crystal; symmetry; system; theory; remark; result
4H-silicon carbide; P63mc, No. 186; Au at the Si position (Au_Si), 4H polytype, charge -1, spin 1, on the hexagonal site of Si, about Cs symmetry, nucleus: C with 4 Si at 1.87 to 1.89 Å, 4.78 Å from the atom with the most spin, mean of 2 alike; DD-PBE0 on HSE06 geometries; the ground state is unsure; "¹³C isotropic hyperfine parameter a_iso 8.44 MHz; ¹³C anisotropic hyperfine parameter b (A∥ = a + 2b) 1.73 MHz; Voronoi spin population of the atom 0.032 electrons"
C; Fd-3m; Zn on C's site, charge 0, spin 1, about C2v symmetry, nucleus: C with 4 C at 1.53 to 1.55 Å, 2.34 Å from the atom with the most spin, mean of 6 alike; r2SCAN on HSE06 geometries; in a test radical the isotropic part was over 25% off the all-electron value; "¹³C isotropic hyperfine parameter a_iso 14.6 MHz; ¹³C anisotropic hyperfine parameter b (A∥ = a + 2b) 2.74 MHz"